r2SCAN on HSE06 geometries gives Cd on Ge's site in diamond-cubic Ge (Fd-3m) (at the measured lattice, charge -1, spin 1/2, about Cs symmetry, nucleus: Ge with 4 Ge at 2.45 Å, 3.93 Å from the atom with the most spin, mean of 2 alike) (remark: probably depends on the cell's size; sensitive to the k-mesh; the isotropic part lacks core polarization) a ⁷³Ge isotropic HF parameter a of -5.09 MHz and an anisotropic ⁷³Ge hyperfine coupling constant b (A∥ = a + 2b) of -2.07 MHz.